SevenNet-0+D3(BJ) (machine-learned potential) gives Al3GaS4F4 [P3m1] a Hill shear modulus of 13.57 GPa, a Young's modulus (Voigt–Reuss–Hill average) of 35.23 GPa, a C$_{11}$ of 74.88 GPa, a C$_{12}$ of 33.86 GPa, a C$_{13}$ of 6.95 GPa and a C$_{33}$ of 40.08 GPa.
PET-OMat-S (machine-learned potential) predicts that ZnCu$_4$Zr [F$\bar{4}$3m, cubic] has a Hill shear modulus of 52.47 GPa, a Young's modulus (Voigt–Reuss–Hill average) of 138.2 GPa, a C$_{11}$ of 172.8 GPa, a C$_{12}$ of 102.3 GPa, a C$_{44}$ of 68.51 GPa and a Poisson's ratio (Voigt–Reuss–Hill average) of 0.317.
Stillinger-Weber (force field) predicts that Cd4ZnSeTe4 [Cm] has a Hill shear modulus of 21.80 GPa, a Young's modulus (Voigt–Reuss–Hill average) of 56.65 GPa, a Poisson's ratio (Voigt–Reuss–Hill average) of 0.299, a polycrystalline longitudinal sound velocity of 3.614 km s⁻¹, a polycrystalline shear wave velocity of 1.934 km s⁻¹ and a Debye temperature from elastic wave velocities of 203.7 K.
LDA gives CdBaNaSb [F$\bar{4}$3m, cubic] a Hill shear modulus of 11.29 GPa, a Young's modulus (Voigt–Reuss–Hill average) of 30.19 GPa, a C$_{11}$ of 47.64 GPa, a C$_{12}$ of 22.48 GPa and a C$_{44}$ of 10.50 GPa.
MACE-MPA-0 (machine-learned potential) gives Fe2Co2Al7 [C2/m] a Hill shear modulus of 68.46 GPa, a Young's modulus (Voigt–Reuss–Hill average) of 175.5 GPa, a Poisson's ratio (Voigt–Reuss–Hill average) of 0.282, a polycrystalline longitudinal sound velocity of 6.850 km s⁻¹, a polycrystalline shear wave velocity of 3.776 km s⁻¹ and a Debye temperature from elastic wave velocities of 530.7 K.
Stillinger-Weber (force field) predicts that Cd5ZnSe4Te2 [P3m1] has a Hill shear modulus of 24.37 GPa, a Young's modulus (Voigt–Reuss–Hill average) of 62.89 GPa, a C$_{11}$ of 84.81 GPa, a C$_{12}$ of 34.42 GPa, a C$_{13}$ of 30.91 GPa and a C$_{33}$ of 87.74 GPa.
Stillinger-Weber (force field) predicts that ZnHgCd$_2$Se$_4$ [Ima2, orthorhombic] has a Hill shear modulus of 27.89 GPa, a Young's modulus (Voigt–Reuss–Hill average) of 71.93 GPa, a maximum zone-centre phonon frequency ω$_{max}$ of the modelled cell of 301.5 cm^-1, a configurational energy (Amm2 ordering taken as zero) of -0.834 meV/atom, a Poisson's ratio (Voigt–Reuss–Hill average) of 0.289 and a polycrystalline longitudinal sound velocity of 3.858 km s⁻¹.
PBEsol predicts that strontium aluminum niobate [C2/m, monoclinic] (on the lattice of Sr2TiNbO6) has a Hill shear modulus of 91.76 GPa, a Young's modulus (Voigt–Reuss–Hill average) of 226.2 GPa, a Poisson's ratio (Voigt–Reuss–Hill average) of 0.232, a polycrystalline longitudinal sound velocity of 7.069 km s⁻¹ and a polycrystalline shear wave velocity of 4.174 km s⁻¹.
r2SCAN gives Ca3Al3Ge2NbO14 [P321] (on the lattice of Ca3Al3Si2NbO14) a Hill shear modulus of 46.19 GPa, a Young's modulus (Voigt–Reuss–Hill average) of 123.4 GPa, a C$_{11}$ of 164.4 GPa, a C$_{12}$ of 92.15 GPa and a C$_{13}$ of 94.18 GPa.
PET-OMAD-S (machine-learned potential) predicts that Zn$_3$Se$_2$Te [P31m, trigonal] has a Hill shear modulus of 25.56 GPa, a Young's modulus (Voigt–Reuss–Hill average) of 66.62 GPa, a C$_{11}$ of 92.45 GPa, a C$_{12}$ of 42.82 GPa, a C$_{13}$ of 31.46 GPa and a C$_{33}$ of 111.1 GPa.
PET-MAD-S 1.6 (machine-learned potential) predicts that HgSn$_3$Pb$_2$Te$_6$ [C2/m, monoclinic] has a Hill shear modulus of 17.46 GPa, a Young's modulus (Voigt–Reuss–Hill average) of 45.50 GPa, a Poisson's ratio (Voigt–Reuss–Hill average) of 0.303, a polycrystalline longitudinal sound velocity of 2.904 km s⁻¹, a polycrystalline shear wave velocity of 1.544 km s⁻¹ and a Debye temperature from elastic wave velocities of 160.5 K.
MACE-MPA-0 (machine-learned potential) gives In$_5$Pd$_4$Co [P4/mmm, tetragonal] a Hill shear modulus of 29.57 GPa, a Young's modulus (Voigt–Reuss–Hill average) of 81.52 GPa, a C$_{11}$ of 129.6 GPa, a C$_{12}$ of 100.0 GPa, a C$_{13}$ of 104.3 GPa and a C$_{33}$ of 128.8 GPa.
PET-OMat-S (machine-learned potential) gives Mo$_2$TaCN$_2$ [P3m1, trigonal] a Hill shear modulus of 188.3 GPa, a Young's modulus (Voigt–Reuss–Hill average) of 476.2 GPa, a C$_{11}$ of 582.5 GPa, a C$_{12}$ of 199.6 GPa, a C$_{13}$ of 194.5 GPa and a C$_{33}$ of 702.5 GPa.
PET-OMat-S (machine-learned potential) predicts that AlB2-type molybdenum diboride has a Hill shear modulus of 154.9 GPa, a Young's modulus (Voigt–Reuss–Hill average) of 392.6 GPa, a C$_{11}$ of 572.4 GPa, a C$_{12}$ of 108.9 GPa, a C$_{13}$ of 214.9 GPa and a C$_{33}$ of 336.8 GPa. In the lab, MoB2 (phase not stated) shows a Young's modulus of 569 GPa.
SevenNet-l3i5 (machine-learned potential) gives SnGeS2 [P4/mmm] a Hill shear modulus of 27.79 GPa, a Young's modulus (Voigt–Reuss–Hill average) of 72.15 GPa, a C$_{11}$ of 95.59 GPa, a C$_{12}$ of 63.66 GPa, a C$_{13}$ of 20.83 GPa and a C$_{33}$ of 134.3 GPa.
PBEsol predicts that lutetium trifluoride [P6$_3$/m, hexagonal] has a Hill shear modulus of 41.60 GPa, a Young's modulus (Voigt–Reuss–Hill average) of 106.7 GPa, a C$_{11}$ of 111.8 GPa, a C$_{12}$ of 56.00 GPa and a C$_{13}$ of 58.37 GPa.